ScGaN₂ [P-3m1] by GGA-PBEsol → bulk modulus 217 GPa
TaNbPd₂ [P4/mmm] by MACE-MPA-0 (machine-learned potential) → bulk modulus 203 GPa